rVV10 gives Ta2NbMo2S10 in P1 a density of electronic states g(E) within roughly 0.4 eV on either side of the Fermi level of 0.451 states/eV per atom.

LDA predicts that neutral interstitial Hf in Ba3Hf2VO9 in P-3m1, #164 (30 atoms per supercell) (remark: doubtful) has a density of electronic states g(E) within roughly 0.4 eV on either side of the Fermi level of 0.217 states/eV per atom.

optB88-vdW gives a substitutional Zn impurity at the Al site (next to 3 Cu and 3 Pt) in Pt2NiCuAl6 in P3m1, #156 (sublattice concentration 1/24) a density of electronic states g(E) within roughly 0.4 eV on either side of the Fermi level of 0.209 states/eV per atom.

mBEEF predicts that a substitutional Ir impurity at the Co site (8-fold site) in Fe2Co3 in I4/mmm, #139 (sublattice concentration 1/15) has a density of electronic states g(E) within roughly 0.4 eV on either side of the Fermi level of 0.436 states/eV per atom, a degree of spin polarisation around E_F of -33.80 %, a net spin magnetic moment per cell of 54.87 μB and a maximum site-projected spin moment of 2.922 μB.

PBEsol gives a substitutional Ni impurity at the Mn site in V3Mn2Fe in P4/mmm, #123 (sublattice concentration 1/8) a density of electronic states g(E) within roughly 0.4 eV on either side of the Fermi level of 0.986 states/eV per atom, a degree of spin polarisation around E_F of 14.50 %, a net spin magnetic moment per cell of 1.921 μB and a maximum site-projected spin moment of 0.611 μB.

r2SCAN-L predicts that Nb4W3 in R-3m has a density of electronic states g(E) within roughly 0.4 eV on either side of the Fermi level of 0.886 states/eV per atom.

r²SCAN predicts that neutral N in an interstitial position in Mn4GeS8 in R-3m, #166 (26 atoms per supercell) has a density of electronic states g(E) within roughly 0.4 eV on either side of the Fermi level of 0.299 states/eV per atom, a degree of spin polarisation around E_F of 63.84 %, a net spin magnetic moment per cell of 27 μB and a maximum site-projected spin moment of 3.917 μB.

PBEsol gives Hf5TiC6 in P-3m1, #164 a density of electronic states g(E) within roughly 0.4 eV on either side of the Fermi level of 0.155 states/eV per atom.